Simulation summary

When MgSiSb<sub>2</sub>(010) in Pna2<sub>1</sub> (film thickness 9.0 Å) is calculated with GGA-PBE, the electron affinity is 4.09 eV.
When bismuth antimonide(11-20) in R3m (film thickness 11.1 Å) is calculated with GGA-PBE, the electron affinity is 4.10 eV.